Simulation summary

formula  space group  functional  width of the hyperbolic region [eV]  average imaginary part of the interband relative permittivity (800–2500 nm)
Al₃Nb₂Hf₂  P6/mmm, #191  r²SCAN  0.00  47
Al₅RhLa  P4/mmm, #123  r²SCAN  0.00  24
ordered Ta₁.₅Nb₀.₅Co  Fmm2, #42  r²SCAN  0.00  56
ZnPtHf₂  P4/mmm, #123  r²SCAN  0.00  31